Computed values

crystal & symmetry & functional & spectral extent of optical hyperbolicity [eV] & mean ε2 over 800–2500 nm (interband only, no Drude term) \\
\hline
VW$_2$ & I4/mmm & DFT (r2SCAN) & 0.00 & 34 \\
ScZrAg & Cmcm & DFT (r2SCAN) & 0.00 & 38 \\
Zr5Ir2 & C2/c & DFT (r2SCAN) & 0.00 & 46 \\
Ga$_5$La$_5$Rh$_2$ & C2/m & DFT (r2SCAN) & 0.00 & 42 \\
CaNiO$_3$ & R-3c & r2SCAN+U & 0.00 & 19 \\
La$_8$PSb$_3$Te$_4$ & R-3m & r2SCAN+rVV10 & 0.00 & 3.3 \\
PtScZn$_{11}$ & C2/m & DFT (r2SCAN) & 0.00 & 48 \\
LaPdAgIn & R3m & DFT (r2SCAN) & 0.00 & 33 \\
InMg$_4$Sn$_4$ & I4/m & DFT (r2SCAN) & 0.00 & 81 \\
Ba2Ag3In & Cm & DFT (r2SCAN) & 0.00 & 39 \\
Ba2AgAu4Zn3 & P-4m2 & DFT (r2SCAN) & 0.00 & 31 \\
Au$_4$Ca$_3$In & R-3m & DFT (r2SCAN) & 0.00 & 41 \\
PdY$_2$Zn$_5$ & Cmcm & DFT (r2SCAN) & 0.00 & 58 \\
AgCu$_3$La$_2$ & Fmmm & DFT (r2SCAN) & 0.00 & 43 \\
Au$_6$In$_2$Sn & C2/m & DFT (r2SCAN) & 0.00 & 37 \\
C$_3$Er$_2$Mo$_2$ & C2/m & DFT (r2SCAN) & 0.00 & 34 \\